Computed values

Formula; Symmetry; Functional; Result; experiment
C13H19AlCl2N2; C2/c; r2SCAN+rVV10; hole effective mass along the c axis 7.9 mₑ; -
Lu2Co(SO4)2(TeO3)2; P-1; r2SCAN+U; "hole effective mass at 10° from the a axis 4.3 mₑ; hole effective mass at 14 degrees from the crystallographic c direction 19 mₑ"; -
RbKHg2Br6; R3; r2SCAN+rVV10; "ab-plane hole mass 0.73 mₑ; hole effective mass along the c axis 0.62 mₑ"; -
In₂Ra₃O₅Br₂; No. 139; r2SCAN meta-GGA; ab-plane hole mass 0.63 mₑ; -
InLiCl₂; No. 46; r2SCAN+rVV10; "hole effective mass along the c axis 0.43 mₑ; hole effective mass along [100] 1.7 mₑ; hole effective mass along [010] 2.2 mₑ"; -
Ca4Ta2O9; P-3c1; r2SCAN meta-GGA; ab-plane hole mass 20 mₑ; -
Bi₃Mg₂Sr₂; No. 12; r2SCAN+rVV10; "hole effective mass along [010] 0.15 mₑ; hole effective mass at 15 degrees from the crystallographic c direction 0.76 mₑ; hole effective mass at 15° from the a* axis 2.5 mₑ"; -
NpY₃Cs₄S₈; No. 166; r2SCAN+rVV10; "ab-plane hole mass 1.5 mₑ; hole effective mass along the c axis 29 mₑ"; -
BaPr2In2O7; P42/mnm; r2SCAN meta-GGA; ab-plane hole mass 0.66 mₑ; -
K₄Br₂ClF; No. 74; r2SCAN+rVV10; hole effective mass along [100] 1.1 mₑ; -
zinc telluride (ZnTe); No. 186; r2SCAN+rVV10; "ab-plane hole mass 0.69 mₑ; hole effective mass along the c axis 0.93 mₑ"; "ZnTe (zinc blende, F-43m): hole mass 0.6 m_e (single value); ZnTe (zincblende, F-43m): hole mass 0.68 m_e (300 K)"
KLiMgCl4; P21/m; r2SCAN+rVV10; "hole effective mass along [010] 0.74 mₑ; hole effective mass at 4° from the a axis 5.2 mₑ; m* of holes at 4° from the normal to (001) 42 mₑ"; -